Calculated properties

[transition-state theory on r2SCAN+rVV10 (no better than guessing on published processes)] bare W(110) vs. a-SiO2 (4.1 OH/nm²), initial uptake of tricarbonyl(trimethylenemethane)ruthenium after the inhibitor 3-hexyne (100 Pa; a layer with a one-molecule gap in each cell wherever it stays), precursor partial pressure 10 Pa (remark: this method missed its lab check on sticking probabilities; first steps on ideal surfaces, not a film's selectivity; one patch of a glass that a learned potential made; the limits are for a further step that takes 1 s or no time; the reference surface relaxed to a lower form; the slab has a lower form; this approach missed its lab check on selectivity; uptake on W(110) is rough): lower limit of log10 of the uptake rate on W(110) over that on SiO2 (250 °C) = 4.5, lower limit of log10 of the uptake rate on W(110) over that on SiO2 (350 °C) = 3.5, upper limit of log10 of the uptake rate on W(110) over that on SiO2 (250 °C) = 6.0, upper limit of log10 of the uptake rate on W(110) over that on SiO2 (350 °C) = 6.8